Q: What does transition-state theory on r2SCAN+rVV10 give for the reaction Ru(EtCp)2 → C14H17Ru* + H* (by C-H scission; Ru(EtCp)2 = bis(ethylcyclopentadienyl)ruthenium) at a full inhibitor layer of acetone (bound by acetone → C3H5O* + ½ H2; 4.4 per nm²), less one molecule per cell, on clean Ru(0001) (1.57 nm² cell, gas at 10 Pa) (remark: not checked against measurements; an unconfirmed saddle; assumes that the H is carried off; the inhibitors move aside, over an unknown barrier; with estimated vibrations)?
A: The log10 of the net rate per site in s⁻¹ at 150 °C, ignoring competing reactions is 3.9, the log10 of the net rate per site in s⁻¹ at 250 °C, ignoring competing reactions is 3.1 and the log10 of the net rate per site in s⁻¹ at 350 °C, ignoring competing reactions is 2.4.

Q: What does r2SCAN+rVV10 give for bis(acetylacetonato)dioxomolybdenum adsorbed on a full inhibitor layer of butanethiol (bound by BuSH → C4H9S* + ½ H2; 5.6 per nm²), less one molecule per cell, on bare TiN(100) (1.78 nm² cell) (remark: its electronic state is in doubt; the reference layer relaxed to a lower form)?
A: The nearest-neighbour distance from the molecule's Mo to inhibitor H is 3.16 Å, the Mo height of the precursor above the pristine layer's top heavy atom is 1.7 Å and the q_Bader of the adsorbed molecule is -0.04 e.

Task: estimate the optB88-vdW//r2SCAN+rVV10 result for the reaction [C4H9S]* + HfCl4 → Cl* + [C4H9S]HfCl3 at a full inhibitor layer of butanethiol (bound by BuSH → C4H9S* + ½ H2; 6.1 per nm²) on clean W(110) (1.48 nm² cell) (remark: not checked against measurements; the top may be a constrained point on the way into the layer).
Answer: ETS relative to the separated reactants 3.80 eV

Q: What does transition-state theory on rev-vdW-DF2//r2SCAN+rVV10 give for the reaction O-H* + MoO2(acac)2 → O-MoO2(acac)* + Hacac (MoO2(acac)2 = bis(acetylacetonato)dioxomolybdenum) at a full inhibitor layer of acetic acid (bound by AcOH + OH* → C2H3O2* + H2O; 5.4 per nm²), less one molecule per cell, on OH-terminated amorphous Al₂O₃ (7.2 OH nm⁻²) (1.11 nm² cell, gas at 10 Pa) (remark: not checked against measurements; one patch of a glass that a learned potential made; the inhibitors move aside, over an unknown barrier; the reference layer relaxed to a lower form; the slab has a lower form; with estimated vibrations)?
A: The Arrhenius activation energy of the surface reaction starting from the adsorbed state at 250 °C is 2.47 eV, the decadic logarithm of the rate coefficient in s⁻¹ for reaction out of the adsorbed state at 250 °C is -13.6, the lg(k_rev/s⁻¹), T = 250 °C is 9.6 and the log10 of the reactive sticking coefficient at 250 °C is -24.8.

Task: estimate the transition-state theory on r2SCAN+rVV10 result for the reaction [C4H3S]* + Ru(tmm)(CO)3 → [C4H3S]Ru(tmm)(CO)2* + CO (Ru(tmm)(CO)3 = tricarbonyl(trimethylenemethane)ruthenium) at a full inhibitor layer of thiophene (bound by thiophene → C4H3S* + ½ H2; 4.7 per nm²), less one molecule per cell, on bare Cu(111) (1.48 nm² cell, gas at 10 Pa) (remark: not checked against measurements; the separated products may be too high; with estimated vibrations).
Answer: −kB d ln k_des/d(1/T) of the gaseous product at 250 °C 0.31 eV, log10 of the product desorption prefactor in s⁻¹ (250 °C) 14.5 and base-10 logarithm of the product desorption rate constant in s⁻¹ at 250 °C 11.5

Task: estimate the transition-state theory on rev-vdW-DF2//r2SCAN+rVV10 result for N2H4 adsorbed on a full inhibitor layer of acetic acid (bound by AcOH + OH* → C2H3O2* + H2O; 0.7 per nm²) on SiOCH model surface of methylated a-SiO₂ (2.8 Si-CH₃/nm², 1.4 OH/nm²) (1.45 nm² cell) (remark: r2SCAN+rVV10 missed its lab check on layers' densities and losses; one patch of a glass that a learned potential made; the slab may have a lower form).
Answer: base-10 logarithm of the rate constant for desorption of the intact molecule in s⁻¹ at 150 °C 12.4

Q: What does ωB97M-V//r2SCAN+rVV10 give for the reaction O-H* + Hf(NMe2)4 → O-Hf(NMe2)3* + HNMe2 (Hf(NMe2)4 = tetrakis(dimethylamido)hafnium) at a full inhibitor layer of (dimethylamino)trimethylsilane (bound by SiMe3(NMe2) + H* → SiC3H9* + C2H7N; 3.1 per nm²), less one molecule per cell, on hydroxylated (1̄11) surface of monoclinic HfO₂ with terminal and bridging OH coverages of 2.3 and 2.3 nm⁻², respectively (1.31 nm² cell) (remark: not checked against measurements; a surface atom is drawn up, over an unknown barrier; other bonds change too; the reference layer relaxed to a lower form)?
A: The energy of the separated products relative to the separated reactants is -1.63 eV.

Q: What does transition-state theory on optB88-vdW//r2SCAN+rVV10 give for the reaction C8H18O3P* + H2 → OctPO3H2 + H* at a full inhibitor layer of octylphosphonic acid (bound by OctPO3H2 + NH2* → PC8H18O3* + NH3; 4.3 per nm²) on a-Si₃N₄ with 4.3 NH₂/nm² and 4.3 NH/nm² (1.16 nm² cell, gas at 10 Pa) (remark: r2SCAN+rVV10 missed its lab check on layers' densities and losses; its edge-sharing tetrahedra may be unusually reactive; one patch of a glass that a learned potential made; the slab has a lower form)?
A: The lg(k_rev/s⁻¹), T = 250 °C is -1.3, the −kB d ln k_des/d(1/T) of the gaseous product at 250 °C is 2.63 eV, the base-10 logarithm of the product desorption rate constant in s⁻¹ at 250 °C is -4.5 and the log10 of the reactive sticking coefficient at 250 °C is -30.1.

Task: estimate the r2SCAN+rVV10 result for MoCl5 adsorbed on a full inhibitor layer of trimethoxy(propyl)silane (bound by Si(nPr)(OMe)3 + H* → SiC5H13O2* + CH4O; 1.6 per nm²) on OH-terminated amorphous Ta₂O₅ (4.7 OH nm⁻²) (1.27 nm² cell) (remark: not checked against measurements; one patch of a glass that a learned potential made; the slab has a lower form).
Answer: energy of molecular adsorption, with negative values meaning bound -1.19 eV

Task: estimate the ωB97M-V//r2SCAN+rVV10 result for the reaction HfCl4 → HfCl3* + Cl* at a full inhibitor layer of butanethiol (bound by BuSH + OH* → C4H9S* + H2O; 5.8 per nm²), less one molecule per cell, on hydroxylated hexagonal La₂O₃(0001) slab with a surface OH concentration of 10.0 nm⁻² (1.20 nm² cell) (remark: not checked against measurements; other bonds change too; the inhibitors move aside, over an unknown barrier; the slab has a lower form; the surface has many forms, and lower ones may exist; the top may be a constrained point on the way into the layer).
Answer: ETS relative to the separated reactants -0.40 eV and ΔETS = ETS(with inhibitor) − ETS(without inhibitor), best site on each surface 2.88 eV

Task: estimate the transition-state theory on r2SCAN+rVV10 result for the reaction HfCp2Me2 → Hf(C5H5)2Me* + Me* (HfCp2Me2 = bis(cyclopentadienyl)dimethylhafnium) on clean Mo(110) (1.12 nm² cell, gas at 10 Pa) (remark: this method missed its lab check on sticking probabilities; a higher saddle may lie on the way; a lower path may exist; other bonds change too; the adsorbed molecule has a nearly broken bond; the product can fall back, so it assumes a further step that takes 1 s).
Answer: log10 of the net rate per site in s⁻¹ at 150 °C, ignoring competing reactions 2.3, log10 of the net rate per site in s⁻¹ at 250 °C, ignoring competing reactions 1.8, log10 of the net rate per site in s⁻¹ at 350 °C, ignoring competing reactions 1.5 and log10 of the net rate per site in s⁻¹ at 450 °C, ignoring competing reactions 1.1

Q: What does r2SCAN+rVV10 give for the reaction hexyne → C6H9* + H* (by C-H scission; hexyne = 3-hexyne) on native-oxide model for ruthenium consisting of a disordered RuO₂ layer on Ru(0001) with 3.8 OH per square nanometre (1.57 nm² cell) (remark: one patch of a glass that a learned potential made)?
A: The QTAIM charge of the reacting Ru atom at the transition state is 1.55 e, the QTAIM charge of the reacting O atom at the transition state is -0.94 e, the QTAIM charge of the reacting C atom at the transition state is -0.08 e and the QTAIM charge of the reacting H atom at the transition state is 0.46 e.

Task: estimate the rev-vdW-DF2//r2SCAN+rVV10 result for the reaction Mo(CO)6 → MoC6O6(NH2)* (in which the surface's Si-N bond parts, with what it took from the surface in brackets) on (2×1)-reconstructed Si(100) with each dimer capped by one NH₂ and one H (NH₂ groups all on the same side of the row) (1.18 nm² cell) (remark: not checked against measurements).
Answer: ΔE, separated reactants → adsorbed products, annealed surface -0.15 eV

Q: What does transition-state theory on rev-vdW-DF2//r2SCAN+rVV10 give for the reaction CoCp2 → Co(C5H5)* + C5H5* (CoCp2 = bis(cyclopentadienyl)cobalt) at a full inhibitor layer of butanethiol (bound by BuSH → C4H9S* + ½ H2; 6.1 per nm²) on clean Co(0001) (1.47 nm² cell, gas at 10 Pa) (remark: not checked against measurements; a surface atom is drawn up, over an unknown barrier; from a constrained structure, not a true saddle; its electronic state is in doubt; with estimated vibrations)?
A: The decadic logarithm of the rate coefficient in s⁻¹ for reaction out of the adsorbed state at 250 °C is -35.9.